Computed values

the gas-phase reaction IrI3 + H2 → IrHI2 + HI by CCSD(T)//PBE0-D3(BJ) (remark: not checked against measurements; a ground state's spin is unsure; the program warned about an electronic state) => reaction enthalpy at 298 K 25.3 kJ/mol
reaction of Rh(hfac)(CO)2 with AlCl3 in the gas phase to give RhCl(CO)2 and Al(hfac)Cl2, hfac: hexafluoroacetylacetonate by PW6B95-D3(BJ)//ωB97X-D3(BJ) (remark: not checked against measurements) => reaction enthalpy at 298 K -27.8 kJ/mol
gas-phase oxidative addition WCp2 + N2H4 → W(NH2)2Cp2 by r²SCAN-D4//ωB97X-D3(BJ) (remark: the same calculation in ωB97M-V missed its lab check on transition metals' reaction enthalpies; strong spin-orbit coupling is left out) => reaction enthalpy at 298 K -257.9 kJ/mol
abstraction reaction Al(CH3)2Cl + GeH3 → Al(CH3)2 + GeH3Cl in the gas phase by PBE0-D3(BJ)//ωB97X-D3(BJ) => reaction enthalpy at 298 K 97.9 kJ/mol
gas-phase ligand exchange TiHCpCl2 + BH3 → TiH2CpCl + BH2Cl by CCSD(T)//ωB97X-D3(BJ) (remark: not checked against measurements) => reaction enthalpy at 298 K 99.3 kJ/mol
the gas-phase protolysis Mo(N(CH3)2)4 + CH3CH(CH3)OH → Mo(CH3CH(CH3)O)(N(CH3)2)3 + HN(CH3)2 by ωB97M-V//ωB97X-D3(BJ) (remark: this method missed its lab check on transition metals' reaction enthalpies) => reaction enthalpy at 298 K -23.7 kJ/mol, Gibbs energy of reaction at 100 °C and 1 bar -22.5 kJ/mol, Gibbs energy of reaction at 200 °C and 1 bar -22.0 kJ/mol, Gibbs energy of reaction at 300 °C and 1 bar -21.5 kJ/mol, Gibbs energy of reaction at 400 °C and 1 bar -21.0 kJ/mol
gas-phase oxidative addition Cu(hfac) + NH3 → CuH(hfac)(NH2), hfac: hexafluoroacetylacetonate by PBE0-D3(BJ)//ωB97X-D3(BJ) (remark: the same calculation in ωB97M-V missed its lab check on transition metals' reaction enthalpies; a species has a lower, rearranged form; a species is a high-lying triplet, not what would really form) => reaction enthalpy at 298 K 195.3 kJ/mol
gas-phase reaction TaHF4 + H2 → TaH2F3 + HF by r²SCAN-D4//ωB97X-D3(BJ) (remark: the same calculation in ωB97M-V missed its lab check on transition metals' reaction enthalpies) => reaction enthalpy at 298 K 188.4 kJ/mol